Simulation summary

When cubic BZO (Pm-3m, #221) is calculated with PET-OMat-S (machine-learned potential), the lowest optical phonon at the zone centre (negative if imaginary) is 100.2 cm⁻¹.